Calculated properties

| Crystal | Space group | Case | Functional | Remark | Result |
|---|---|---|---|---|---|
| Ga4AlN5 | R3m | - | SevenNet-0+D3(BJ) (machine-learned potential) | - | bulk modulus 193 GPa |
| HgZn₃S₂Se₂ | P3m1 | - | DFT (PBE) | - | volume 23.5 Å³ per atom |
| WTiO4 | Cmmm | +1% biaxial strain in the (010) plane | DFT (PBE) | - | lattice constant a 6.752 Å; lattice constant b 6.895 Å; lattice constant c 2.904 Å; density 7.264 g/cm³; mean distance to the nearest neighbour 2.003 Å; shortest distance from W to its first shell of neighbours 1.990 Å |
| LiCdPtSn | F4̄3m | - | DFT (r2SCAN) | without LO-TO splitting | highest zone-center phonon 299 cm⁻¹ |
| NiOCl | - | sheet, on the lattice of CrOCl | DFT (LDA) | - | mean distance to the nearest neighbour 2.023 Å; height between the outermost atoms 4.692 Å; mean distance from the Ni site to its 4 nearest neighbours 1.956 Å |
| In6AlP7 | I-4m2 | +4.5% biaxial strain in the (001) plane | GFN1-xTB (tight binding) | - | volume 26.5 Å³ per atom |
| Ga₆PAs₅ | P3m1 | - | MACE-MPA-0 (machine-learned potential) | - | shear modulus (Hill average) 34.43 GPa; Young's modulus (Hill average) 88.74 GPa; elastic constant C11 117.2 GPa; elastic constant C12 51.70 GPa; elastic constant C13 35.81 GPa; elastic constant C33 150.4 GPa |
| Hf2ZrNbO8 | Pmm2 | +1.5% biaxial strain in the (001) plane | SevenNet-l3i5 (machine-learned potential) | - | energy relative to the unstrained cell 8.312 meV/atom; mean in-plane stress, positive in tension 7.689 GPa |